Ba3NiO4 [R-3c]
functional: r²SCAN+rVV10
cell volume per atom: 18.1 Å³ per atom